The (0001) surface of 4H-Ge (P63/mmc) (6.7 Å film, hydrogen-capped) was studied in MACE-MPA-0 (machine-learned potential), where its surface formation energy with respect to the bulk and H2 molecules equals 0.300 J/m².

Within DFT (PBE), a (10-10)-oriented surface of HfSiC2 (P6_3mc) (5.8 Å slab) is found to have a surface energy γ of 1.49 J/m².